DFT (r2SCAN) predicts that RhCu3Al4 [Im-3m, No. 229] has a density of 6.41 g/cm^3, an energy above the convex hull of competing phases of 24 meV atom⁻¹, an E_coh of 4.41 eV/atom and an electronic DOS g(EF) of 0.21 per eV per atom.

DFT (r2SCAN) gives Sc6ZnAlO2 [Fm-3m] a density of 3.95 g/cm^3, an E_coh of 5.04 eV/atom and an electronic DOS g(EF) of 0.50 per eV per atom.

r²SCAN+rVV10 predicts that zinc-blende CoO [F-43m] has a density of 5.51 g/cm^3, an energy above the convex hull of competing phases of 100 meV atom⁻¹ and an E_coh of 5.05 eV/atom. Measurements on CoO (Fm-3m) find a cohesive energy of 937 kJ/mol (heats of formation). Measurements on CoO (rock salt, Fm-3m) find a density of 6.44 g/cm³ (303 K, X-ray density).

DFT (r2SCAN) predicts that LaRu2Ge2 [I4/mmm, No. 139] has a density of 8.58 g/cm^3, an energy above the convex hull of competing phases of -133 meV atom⁻¹, an E_coh of 5.59 eV/atom and an electronic DOS g(EF) of 0.38 per eV per atom.

r²SCAN+rVV10 predicts that CsMgInBi2 [I-4m2, No. 119] has a density of 6.41 g/cm^3, an E_coh of 2.54 eV/atom and an electronic DOS g(EF) of 0.006 per eV per atom.

DFT (PBE) gives Hg5Cd2Se2I10 [Amm2, No. 38] a density of 3.08 g/cm^3, an energy above the convex hull of competing phases of 28 meV atom⁻¹ and an E_coh of 1.46 eV/atom.

DFT (r2SCAN) predicts that 2H-copper indium oxide [P6_3/mmc, No. 194] has a density of 6.38 g/cm^3.

DFT (r2SCAN) gives Mn4Sb3Te [P-6m2, No. 187] a density of 6.56 g/cm^3, an energy above the convex hull of competing phases of 43 meV atom⁻¹, an E_coh of 3.13 eV/atom and an electronic DOS g(EF) of 0.37 per eV per atom.

DFT (r2SCAN) predicts that LaMnC2 [Amm2, No. 38] has a density of 6.18 g/cm^3, an energy above the convex hull of competing phases of 4 meV atom⁻¹, an E_coh of 5.89 eV/atom and an electronic DOS g(EF) of 0.23 per eV per atom.

DFT (r2SCAN) gives K3NaMgTeO6 [C2, No. 5] a density of 3.95 g/cm^3 and an E_coh of 3.89 eV/atom.

DFT (r2SCAN) gives HfZr2Rh [I-42m, No. 121] a density of 9.43 g/cm^3, an energy above the convex hull of competing phases of 37 meV atom⁻¹, an E_coh of 6.23 eV/atom and an electronic DOS g(EF) of 1.09 per eV per atom.

DFT (r2SCAN) gives Yb2U3O2N3 [I4/mmm, No. 139] a density of 13.11 g/cm^3, an energy above the convex hull of competing phases of 30 meV atom⁻¹, an E_coh of 6.20 eV/atom and an electronic DOS g(EF) of 0.66 per eV per atom.

DFT (r2SCAN) gives Zr3Nb2BeGe3 [P6_3/mcm, No. 193] a density of 7.38 g/cm^3, an energy above the convex hull of competing phases of 46 meV atom⁻¹, an E_coh of 5.75 eV/atom and an electronic DOS g(EF) of 0.40 per eV per atom.

DFT (PBE) predicts that B2S2O9 [C2, No. 5] has a density of 2.34 g/cm^3, an energy above the convex hull of competing phases of 12 meV atom⁻¹ and an E_coh of 5.17 eV/atom.

DFT (r2SCAN) gives Cr5O8 [C2/m, No. 12] a density of 5.09 g/cm^3, an energy above the convex hull of competing phases of 57 meV atom⁻¹, an E_coh of 5.41 eV/atom and an electronic DOS g(EF) of 0.07 per eV per atom.

r²SCAN+rVV10 predicts that Ag2Fe2Cr3O13 [C2, No. 5] has a density of 4.50 g/cm^3, an energy above the convex hull of competing phases of 60 meV atom⁻¹ and an E_coh of 4.71 eV/atom.

r²SCAN+U gives MnPuF6 [Cmcm, No. 63] a density of 4.13 g/cm^3.

r²SCAN+rVV10 gives Cs2RbCl3 [Immm, No. 71] a density of 3.22 g/cm^3, an energy above the convex hull of competing phases of 33 meV atom⁻¹ and an E_coh of 3.34 eV/atom.

r²SCAN+rVV10 predicts that Na2CoSe2 [Ibam, No. 72] has a density of 3.89 g/cm^3, an energy above the convex hull of competing phases of -5 meV atom⁻¹ and an E_coh of 3.42 eV/atom.

DFT (r2SCAN) gives CuGaSnS4 [Imma, No. 74] a density of 4.67 g/cm^3, an energy above the convex hull of competing phases of 48 meV atom⁻¹ and an E_coh of 3.69 eV/atom.

r²SCAN+rVV10 predicts that Tl2Hg3Se4 [Pbcn, No. 60] has a density of 8.66 g/cm^3, an energy above the convex hull of competing phases of 17 meV atom⁻¹ and an E_coh of 2.29 eV/atom.

r²SCAN+rVV10 predicts that bromine(III) fluoride (BrF3) [Cmc2_1, No. 36] has a density of 3.81 g/cm^3, an energy above the convex hull of competing phases of -27 meV atom⁻¹ and an E_coh of 1.99 eV/atom.

r²SCAN+rVV10 gives lead fluoride iodide (PbIF) [P4/nmm, No. 129] a density of 7.43 g/cm^3, an energy above the convex hull of competing phases of -18 meV atom⁻¹ and an E_coh of 3.50 eV/atom.

DFT (r2SCAN) gives Ba3Sc4O9 [R-3] a density of 5.30 g/cm^3, an energy above the convex hull of competing phases of -15 meV atom⁻¹ and an E_coh of 6.51 eV/atom.